Calculated properties

When rubidium hexafluorosilicate [Fm3̄m] is calculated with r2SCAN meta-GGA, the rms vibrational amplitude of rubidium along a single axis at T = 298 K is 0.147 Å, the rms vibrational amplitude of silicon along a single axis at T = 298 K is 0.129 Å and the rms vibrational amplitude of fluorine along a single axis at T = 298 K is 0.159 Å.

We ran HSE06 hybrid DFT on BBaF₃O [P2₁/c] and found that its ε∞ is 2.36, its refraction index is 1.54, its birefringence δ is 0.019, its below-bandgap Fresnel reflectance is 0.045 and its high-frequency polarizability α∞ is 5.79 Å³ per formula unit.

When orthorhombic Li₂NiO₂ (T = 600 K) is calculated with r²SCAN+U, the percentage ratio of third-order to harmonic forces under classical thermal sampling is 24, the % of heat-carrying phonon scattering from 4ph processes is 12 and the percentage of lattice thermal conductivity from wave-like tunnelling is 3.

We ran r²SCAN + spin-orbit coupling on hole-type charge carriers in copper(I) vanadate [I4̄2m] (remark: The undoped crystal's own electrons and holes change the coefficient by 10 μV/K or more up to 10²⁰ per cm³ at 600 K and up to 10²⁰ at 900 K, and the second set's often at heavier doping and lower temperature too. Those values, of which some even have their sign reversed, hang on the gap, and on giving electrons and holes the same relaxation time. r2SCAN usually makes a gap too narrow. HSE06 gives these bands a gap of 1.79 eV) and found that its thermopower at 600 K for a doping level of 1e+18 cm⁻³ is -239 μV K⁻¹, its thermopower at 600 K for a doping level of 1e+19 cm⁻³ is 114 μV K⁻¹, its thermopower at 600 K for a doping level of 1e+20 cm⁻³ is 393 μV K⁻¹ and its thermopower at 600 K for a doping level of 1e+21 cm⁻³ is 210 μV K⁻¹.

When O3-type potassium chromite is calculated with r²SCAN+U, the u_rms of K along c at 298 K is 0.087 Å, the rms thermal displacement of K atoms normal to the c axis at 298 K is 0.087 Å, the u_rms of Cr along c at 298 K is 0.060 Å, the rms thermal displacement of Cr atoms normal to the c axis at 298 K is 0.055 Å, the u_rms of O along c at 298 K is 0.069 Å and the rms thermal displacement of O atoms normal to the c axis at 298 K is 0.067 Å.

When Ga₄MnSe₈Zn [P4̄] is calculated with r²SCAN+rVV10 (remark: without LO-TO splitting), the top zone-centre optical mode is 272 1/cm.

We ran r2SCAN meta-GGA on BaCaO₆Ti₂ [Amm2] (T = 300 K) and found that its κ_lat is 5.2 W m⁻¹ K⁻¹, its kL (no isotope scattering) is 5.2 W m⁻¹ K⁻¹, its phonon thermal conductivity for a grain size of 100 nm is 4.1 W m⁻¹ K⁻¹, its lattice component of thermal diffusivity is 2.0 mm²/s, its constant-volume heat capacity is 2.56 MJ/(m³ K) and its anharmonic phonon line width in % of frequency (heat-capacity-weighted average) is 2.8.

We ran r²SCAN + spin-orbit coupling on holes in SrCdGe [Pnma] (remark: The undoped crystal's own electrons and holes change the coefficient by 10 μV/K or more up to 10²⁰ per cm³ at 300 K, up to 10²⁰ at 600 K and up to 10²¹ at 900 K, and the second set's often at heavier doping and lower temperature too. Those values, of which some even have their sign reversed, hang on the overlap, and on giving electrons and holes the same relaxation time. r2SCAN can close a real gap. HSE06 gives these bands no gap) and found that its max. power factor/τ (T = 300 K) is 2.8 ×10¹⁰ W/(m K² s), its max. power factor/τ (T = 600 K) is 8.2 ×10¹⁰ W/(m K² s) and its max. power factor/τ (T = 900 K) is 15 ×10¹⁰ W/(m K² s).